Calculated properties

## GaAs (F-43m, #216), C on Ga's site at the Ga core of the Lomer edge dislocation, Burgers vector 1/2⟨110⟩, line along ⟨110⟩, glide plane (001), core structure: 5/7 ring, one defect per 16.0 Å of line
r²SCAN results
remark: the crystal between the cell's cores is strongly sheared
shortest bond length of C at the dislocation core in the +1 charge state: 2.03 angstrom
Löwdin charge on C at the dislocation core in charge state +1: -0.50 e
lowest-energy site to core center distance (q = +1): 4.4 angstrom
excess Voronoi volume, in the undecorated dislocation core, of the lowest-energy site for defect charge +1: -10.6 %